Computed values

| Crystal | Space group | Theory | Result | measured |
|---|---|---|---|---|
| Y2Sc2CBi2 | I4/mmm | r²SCAN | N(EF) including spin-orbit coupling 0.50 per eV per atom | - |
| Ti7Bi | I4/mmm | r²SCAN | stiffness matrix element C11 133 GPa; stiffness matrix element C12 119 GPa; stiffness matrix element C13 74.5 GPa; stiffness matrix element C33 161 GPa; stiffness matrix element C44 63.9 GPa; stiffness matrix element C66 95.9 GPa | - |
| Cr5Te6Se2 | C2/m | HSE06 | calculated Eg 0.0 eV | - |
| InCl2 | Pnna | r2SCAN+rVV10 shifted to the HSE06 gap | refractive index along the a axis at 589 nm 2.00; refractive index along the b axis at 589 nm 1.94; refractive index n in the crystallographic c direction at λ = 589 nm 1.95 | InCl2 (phase not stated): refractive index = 1.726 |